BiTaO4 (space group Cmc21) by DD-r2SCANH with spin-orbit coupling => excess of the least direct gap over the band gap by DD-r2SCANH 0.68 eV
monoclinic Na2InSbS4 (space group C2, no. 5) by r2SCAN => density 3.79 g/cm³, energy above competing phases 72 meV/atom